formula; system; functional; remark; E_seg at the most favorable segregation site, relative to a substitutional site in bulk Cu (negative if bound) [eV]
Ni at the Σ27 (115)[1-10] symmetric tilt grain boundary in fcc Cu; one solute atom per 1.00 nm²; RPBE; the same calculation in r2SCAN missed its lab check; -0.03